When cubic cadmium monosulfide [F-43m, No. 216] is calculated with PBEsol, the energy relative to wurtzite is 1.47 meV per atom.
We ran bond-order (force field) on zinc telluride [R3m, No. 160] and found that its energy relative to wurtzite is -0.27 meV per atom.
When zinc monoxide [F-43m, No. 216] is calculated with rigid-ion Morse (force field), the energy relative to wurtzite is 20.66 meV per atom.
We ran WC on zincblende cadmium(II) selenide (remark: doubtful: it includes the strain energy of another functional's geometry) and found that its energy relative to wurtzite is -0.46 meV per atom.
We ran LDA on SiC [P63/mmc] (remark: doubtful: it includes the strain energy of another functional's geometry) and found that its energy relative to wurtzite is 721.8 meV per atom.
When zinc-blende CdTe [F-43m] is calculated with MS2 (remark: doubtful: it includes the strain energy of another functional's geometry), the energy relative to wurtzite is -3.29 meV per atom.
We ran LDA on boron nitride [P-6m2, No. 187] and found that its energy relative to wurtzite is 44.75 meV per atom.
When BeO [F-43m] is calculated with PBE+D3(BJ), the energy relative to wurtzite is 6.39 meV per atom.